Simulation summary

crystal	space group	method	result
ScNiAs₂	I4/mmm	DFT-r2SCAN	average atomic basin volume of scandium from Bader analysis 11.0 Å3; average atomic basin volume of nickel from Bader analysis 12.2 Å3; average atomic basin volume of arsenic from Bader analysis 21.3 Å3
KCd₂IO₆	R3	r2SCAN with spin–orbit coupling	spin-orbit-induced spin splitting in the valence band 9 meV; CB spin splitting 0.00 meV
La₂NiO₃F₂	Cccm	r2SCAN+U	density 6.59 g/cm3
Mg7Ga3	C2/m	DFT-r2SCAN	ε′(633 nm) -27; imaginary part of the relative permittivity at 633 nm 29